First-principles data

## alpha-cristobalite SiO2 (P41212), (100) surface, 5.1 Å film
HSE06@PBE results
electron affinity: 2.36 eV
experimental value: SiO2 (amorphous): electron affinity = 0.9 eV (300 K, approximate)

## indium scandium nitride (In$_{2}$ScN$_{3}$) (Cmc2$_{1}$)
HSEsol results
calculated band gap: 1.84 eV

## LiGeNbO5 (Pnma), neutral O vacancy (site 1 of 4), 32-atom cell
DFT-PBE results
largest shift of a host atom: 0.416 Å

## GeO$_{4}$Si (P6$_{3}$)
DFT (r2SCAN) results
formation energy: -2.35 eV/atom

## hafnium germanide (Hf$_{3}$Ge$_{2}$) (P4/mbm), (100)-oriented surface, 7.1 Å film
rev-vdW-DF2 results
remark: doubtful: it includes the strain energy of another functional's geometry
surface energy: 2.35 J/m2

## indium phosphide (InP), (110)-oriented surface, 8.4 Å film
HSEsol results
ionization potential: 5.70 eV
experimental value: ionisation energy = 5.69 eV ((110) face, photothreshold)

## La2Pd4Zn3Ge3 (P6/mmm)
PET-OMat-S (machine-learned potential) results
volume: 18.9 Å³/atom

## orthorhombic B$_{2}$Ru, Co on the Ru site, 1 in 8
DFT-PBEsol results
substitution energy: 0.74 eV

## α-O$_{3}$W (P4/ncc), Mo on the W site, 1 in 8
HSE06@PBE results
remark: doubtful: the cells may differ in a second way, such as a distortion that only some of them made, so their differences needn't come from the stated change
calculated widest gap near the Fermi level: 2.977 eV
calculated gap between filled and empty levels: 2.977 eV
experimental value: undoped O3W (P21/c): band gap = 2.7 eV (indirect)

## HSi$_{3}$, two-dimensional crystal, with F for the outermost H
DFT-PBEsol results
remark: doubtful
distance from a replaced site to the nearest atom of the rest of the film: 1.609 Å

## NiO$_{6}$P$_{2}$ (C2/c), neutral Ni monovacancy (site 2 of 2), 36-atom cell
LDA+U results
net spin moment of the cell: 6 μB
largest spin moment on one atom: 1.873 μB

## ZrTiCu2 (P4/mmm), (110) surface, 4.4 Å film
DFT-PBE results
surface energy: 1.67 J/m2

## CuAu-ordered GaInSb$_{2}$, neutral interstitial Li atom, 32-atom cell, from the pure elements
DFT-PBE results
remark: doubtful: it includes the strain energy of another functional's geometry
formation energy: 0.06 eV

## SnSi3 (Pmma), (100) surface, 8.0 Å film, hydrogen-capped
DFT-PBE results
surface energy relative to the bulk and H2 molecules: 0.104 J/m²

## CoNiSi4 (P4/mmm), neutral Si-on-Co antisite, 24-atom cell
DFT-PBEsol results
density of states within about 0.4 eV of the Fermi level: 0.270 states/eV per atom

## Pt-Fe-Ni compound PtFeNi$_{6}$ (Fm-3m)
DFT-PBEsol results
volume: 11.2 Å³/atom

## 1T-PtSSe, two-dimensional crystal, 5 layers
DFT (LDA) results
remark: doubtful
work function: 5.83 eV

## C$_{2}$SiTa (11-20) (P3m1), 6.4 Å film
DFT (LDA) results
density of states within about 0.2 eV of the Fermi level: 0.292 states/eV per atom

## GeNi$_{2}$Si (010) (Pmc2$_{1}$), 16.8 Å film
MACE-MPA-0 (machine-learned potential) results
surface energy: 1.86 J/m2

## Ni-Bi compound NiBi$_{2}$ (C2/m), (001)-oriented surface, 10.9 Å film
DFT-PBEsol results
density of states within about 0.2 eV of the Fermi level: 0.518 states/eV per atom

## AlBN$_{2}$ (Pmc2$_{1}$)
DFT (r2SCAN) results
energy of mixing from AlN and BN in the P63mc structure: 256.9 meV/atom

## NaLiTaVO6 (R3)
DFT (LDA) results
highest zone-centre vibration of the computed cell: 922.4 cm⁻¹
energy of mixing from Li2TaVO6 and Na2TaVO6 in the R3 structure: 16.19 meV/atom
hole mass (harmonic mean over directions): 2.777 m_e

## PbGe5 (C2/m), (001) surface, 9.8 Å film
RPBE+D3 results
remark: doubtful: it includes the strain energy of another functional's geometry
surface energy: 0.86 J/m2

## cadmium zinc oxide (CdZn$_{5}$O$_{6}$) (P3m1)
HSEsol results
calculated widest gap near the Fermi level: 1.558 eV
calculated gap between filled and empty levels: 1.558 eV